- α-cristobalite SiO2(101) with 4.9 single silanols per nm², then modified (added HF: 0.6 per nm²), recoil ejection of SiF from the surface, kick along the outward normal to the group SiF as a whole, which has 3 Si-O bonds to the surface and whose Si lies 3.13 Å below the highest atom, 1.63 nm² cell at 0 K, one trajectory after a recoil of 27.94 eV: r²SCAN molecular dynamics force pulling the SiF back (at 5.08 fs) 10.21 eV/Å, force pulling the SiF back (at 10.34 fs) 12.56 eV/Å, force pulling the SiF back (at 16.95 fs) 7.87 eV/Å, force pulling the SiF back (at 24.15 fs) 5.60 eV/Å, force pulling the SiF back (at 32.2 fs) 3.51 eV/Å, force pulling the SiF back (at 41.64 fs) 3.09 eV/Å
- (100) silicon substrate, originally bare with buckled dimers in a p(2×2) pattern, that has taken up 5.1 × 10¹⁴ F atoms cm⁻², recoil ejection of SiF from the surface, SiF group with 3 Si–Si bonds to the solid and its Si at 1.51 Å below the outermost atom, launched as a whole with 8.243 eV along the outward normal, 1.18 nm² surface cell, T = 0 K, single trajectory: r²SCAN molecular dynamics force pulling the SiF back (at 9.11 fs) 3.47 eV/Å, force pulling the SiF back (at 19.12 fs) 4.54 eV/Å, force pulling the SiF back (at 31.21 fs) 2.25 eV/Å, force pulling the SiF back (at 46.28 fs) 1.17 eV/Å, force pulling the SiF back (at 62.44 fs) 1.18 eV/Å, force pulling the SiF back (at 83.3 fs) 1.04 eV/Å